Simulation summary

NbVMo2B4 (Amm2), (010) surface, 7.9 Å film by DFT-r2SCAN => E_surf 4.10 J/m^2
tetragonal Ga6AlN7 (I-4m2, #119), C_{N} defect (site 2 of 4), 7.14% C by DFT-r2SCAN (remark: doubtful: the moment doesn't fit the electron count, so bands are partly filled on this k-mesh) => net spin magnetization integrated over the cell 0.818 Bohr magnetons, highest spin moment of any atom 0.313 Bohr magnetons